DFT results

Calculations on the gas-phase ion-pair formation e⁻ + Sb(vinyl)2 → Sb(vinyl)⁺ + C2H3⁻ + e⁻ with B2GP-PLYP-D3(BJ)//ωB97X-D3(BJ) (remark: not checked against measurements) yield a thermodynamic threshold (T = 0 K) of 9.84 eV.
With B2GP-PLYP-D3(BJ)//ωB97X-D3(BJ), we obtain for dissociative electron ionisation of an isolated RuF₂Cl molecule into RuF₂⁺, atomic chlorine and 2 outgoing electrons (remark: not checked against measurements) a thermodynamic threshold (T = 0 K) of 12.78 eV.
Calculations on the gas-phase dissociative ionization e⁻ + RhOI → RhO⁺ + I + 2 e⁻ with PBE0-D3(BJ)//ωB97X-D3(BJ) (remark: not checked against measurements) yield a thermodynamic threshold (T = 0 K) of 11.07 eV.
With B2GP-PLYP-D3(BJ)//ωB97X-D3(BJ), we obtain for the gas-phase dissociative electron attachment e⁻ + ZrCl3(NMe2) → ZrCl2(NMe2) + Cl⁻ (remark: not checked against measurements) a thermodynamic threshold (T = 0 K) of 1.55 eV.
With B2GP-PLYP-D3(BJ)//ωB97X-D3(BJ), we obtain for the gas-phase dissociative electron attachment e⁻ + HfCp(OMe)2 → HfCp(OMe) + OCH3⁻ (remark: not checked against measurements) a thermodynamic threshold (T = 0 K) of 3.64 eV.
With PBE0-D3(BJ)//ωB97X-D3(BJ), we obtain for the gas-phase dissociative ionization e⁻ + Co(CO)(NO)(CNMe) → Co(CO)(CNMe) + NO⁺ + 2 e⁻ (CNMe: methyl isocyanide) (remark: not checked against measurements; the double hybrid and the other functionals disagree) a thermodynamic threshold (T = 0 K) of 11.37 eV.
With r²SCAN-D4//ωB97X-D3(BJ), we obtain for the electron-induced loss of a singly charged chlorine cation from gas-phase HfCl₃I leaving neutral HfCl₂I and 2 free electrons (remark: not checked against measurements) a thermodynamic threshold (T = 0 K) of 18.27 eV.
Calculations on the gas-phase ion-pair formation e⁻ + Ti(iPr)Cl3 → TiCl3⁻ + iPr⁺ + e⁻ with r²SCAN-D4//ωB97X-D3(BJ) (remark: not checked against measurements) yield a thermodynamic threshold (T = 0 K) of 7.63 eV.
Calculations on the electron-induced loss of a singly charged chlorine cation from gas-phase AlCl₂(NH₃) leaving neutral AlCl(NH₃) and 2 free electrons with CCSD(T)//ωB97X-D3(BJ) (remark: not checked against measurements) yield a thermodynamic threshold (T = 0 K) of 16.60 eV.
With CCSD(T)//ωB97X-D3(BJ), we obtain for the reaction BCl(NH₂)₂(g) + e⁻ → B(NH₂)₂⁺(g) + Cl⁻(g) + e⁻ (remark: not checked against measurements) a thermodynamic threshold (T = 0 K) of 7.59 eV.
Calculations on the gas-phase ion-pair formation e⁻ + MoCl2(OMe) → MoCl(OMe)⁺ + Cl⁻ + e⁻ with PBE0-D3(BJ)//ωB97X-D3(BJ) (remark: not checked against measurements) yield a thermodynamic threshold (T = 0 K) of 8.10 eV.
With B2GP-PLYP-D3(BJ)//ωB97X-D3(BJ), we obtain for the gas-phase dissociative ionization e⁻ + RhCp(CNMe) → Rh(CNMe) + Cp⁺ + 2 e⁻ (CNMe: methyl isocyanide) (remark: not checked against measurements; a ground state's spin is unsure) a thermodynamic threshold (T = 0 K) of 11.13 eV.
Calculations on the electron-induced loss of a singly charged chlorine cation from gas-phase Mg(CF₃)Cl leaving neutral Mg(CF₃) and 2 free electrons with r²SCAN-D4//ωB97X-D3(BJ) (remark: not checked against measurements) yield a thermodynamic threshold (T = 0 K) of 17.70 eV.
Calculations on the electron-induced loss of a singly charged chlorine cation from gas-phase GaHCl₂ leaving neutral GaHCl and 2 free electrons with PBE0-D3(BJ)//ωB97X-D3(BJ) (remark: not checked against measurements) yield a thermodynamic threshold (T = 0 K) of 17.25 eV.
Calculations on dissociative electron ionisation of an isolated GaHI molecule into GaI⁺, atomic hydrogen and 2 outgoing electrons with r²SCAN-D4//ωB97X-D3(BJ) (remark: not checked against measurements) yield a thermodynamic threshold (T = 0 K) of 10.26 eV.
With PBE0-D3(BJ)//ωB97X-D3(BJ), we obtain for the gas-phase dissociative ionization e⁻ + Ag(dmae) → Ag⁺ + dmae + 2 e⁻ (dmae: 2-dimethylaminoethoxo) (remark: not checked against measurements) a thermodynamic threshold (T = 0 K) of 9.52 eV.